Computed values

Na2AgPdCl6 (space group P1, #1) by r2SCAN shifted to the HSE06 gap → index of refraction at 589 nm for light polarized 46° from the c-axis 1.18, index of refraction at 589 nm for light polarized 45° from the c-axis 2.05, n(589 nm) at 38° from the a axis 2.25
Na5Co2O5 (space group C2/c, #15) by r2SCAN+U shifted to the HSE06 gap → static index of refraction (electronic only) 1.79, electronic contribution to the dielectric constant 3.21, optical constant n at 589 nm 1.87, long-wavelength refractive-index anisotropy 0.115, Δn at 589 nm 0.162, constringence 12
C4O4N4Cl2 (space group P2_1/c, #14) by r2SCAN+rVV10 → Bader volume averaged over C sites 7.7 Å³, Bader volume averaged over O sites 14.9 Å³, Bader volume averaged over N sites 10.2 Å³, Bader volume averaged over Cl sites 28.5 Å³
SrLaAgS3 (space group P2_1/m, #11) by r2SCAN+rVV10 → electron band mass 0.77 mₑ